First-principles data

compound; case; theory; remark; E − E(FM start) [meV per Co atom]
L10 CoPd; spins alternating (100) planes; GGA-PBEsol; doubtful: it includes the strain energy of another functional's geometry; 162.3